Formula & System & Functional & Remark & O 1s XPS peak position on a binding-energy scale zeroed at the adsorbate-free surface's vacuum level and calibrated with one measured line [eV] & O 1s BE shift from the substrate signal [eV] \\
\hline
hydroxylated α-cristobalite SiO$_{2}$(101) (single silanols, 4.9 OH/nm²) & surface O atom (bonded to Si; accepting an H bond from N, accepting 2 H bonds from O; 0.3 Å below the adsorbate-free surface's top heavy atom) beside reacted N,N'-dimethyl-2,4-pentanediimine (enamine) (turned into C7H15N2 (with H from the slab, with no bond to the surface)), adsorption density 0.61 nm⁻² & PBEsol ΔSCF on r2SCAN+rVV10 geometries & its lab check passed, but had no case like this; other products may be lower & 535.51 & -2.43 \\